compound, symmetry, case, theory, result, experiment
Nb3W2Si3C, P4/mmm, -, r2SCAN+rVV10, computed bandgap 0.00 eV, -
BaUO4, Pbcm, (010) surface, r2SCAN+rVV10, specific surface energy 1.04 J m-2, -
HfMo6S14Br6Cl6, R-3m, -, r2SCAN+D4, net spin moment 0.00 μB/atom, -
Ca2PbF6, P-3m1, -, r2SCAN+rVV10, crystal density 5.10 g/cc; E_compound − E_competing phases 25 meV atom⁻¹; cohesive energy 5.13 eV atom⁻¹, -
Ba2Au7Pb12, P-3, "V_Pb^×, Pb-rich", DFT (r2SCAN), formation enthalpy 0.63 eV, -
ZnBe3Te4, P3m1, -, r2SCAN+rVV10, bulk modulus B_0 58 GPa, -
MgCdZn3O5, Pna2_1, -, hybrid DFT (HSE06), mean atomic volume 12.7 Å3/atom, -
LaNiF6, P-1, -, r2SCAN+U, net spin moment 0.00 μB/atom, -
ScRh3Ge2, Imma, -, DFT (LDA), crystal density 8.82 g/cc; E_compound − E_competing phases 120 meV atom⁻¹; total density of states (TDOS) at E_F 0.15 per eV per atom, -
OsRh31Ge16, Pm, -, DFT (r2SCAN), formation energy per atom -0.44 eV atom⁻¹, -
SnP2N4, Pna2_1, -, r2SCAN+rVV10, elastic shear modulus 73 GPa; Young modulus 178 GPa, -
ZnPd(BO3)2, R-3, -, r2SCAN+rVV10, crystal density 5.29 g/cc; E_compound − E_competing phases 19 meV atom⁻¹; cohesive energy 5.39 eV atom⁻¹, -
Hf5Zr2N2, C2/m, -, DFT (r2SCAN), mean atomic volume 18.2 Å3/atom, -
Li2CdAl4Te8, C2, -, hybrid DFT (HSE06), computed bandgap 2.42 eV, -
trirutile NiTa2O6, -, "ion: O, by: vacancy, directions: 3", a learned potential (on structures that it relaxed and DFT didn't), O vacancy migration barrier for 3D diffusion (machine-learning potential) 1.50 eV, -
TaAu2(001) surface, P4/nmm, -, DFT (r2SCAN), workfunction 4.91 eV, -
TiNiRh2, P4_2/mmc, -, DFT (r2SCAN), computed bandgap 0.00 eV, -
CuTa2O6, P2_1/c, -, hybrid DFT (HSE06), computed bandgap 3.45 eV, CuTa2O6 (phase not stated): band gap = 2.4 eV (approximate)
CaAg3Ta11O30, R3, -, DFT (r2SCAN), mean atomic volume 12.4 Å3/atom, -
Zn5Ga16Ge3As24, P2, (10-1) surface, DFT (r2SCAN), specific surface energy 0.90 J m-2, -
Li2Ag8Pb5Mg5S20(001) surface, I-4, -, r2SCAN+rVV10, specific surface energy 0.50 J m-2, -
Sc2MnRh, Fm-3m, -, DFT (r2SCAN), mean atomic volume 18.0 Å3/atom, -
Ba5Nb16O23F2, I4/mmm, -, DFT (r2SCAN), crystal density 6.82 g/cc; E_compound − E_competing phases 43 meV atom⁻¹; cohesive energy 6.60 eV atom⁻¹; total density of states (TDOS) at E_F 0.21 per eV per atom, -
Er4Mg3Si2, P2/m, -, DFT (r2SCAN), elastic shear modulus 35 GPa; Young modulus 87 GPa, -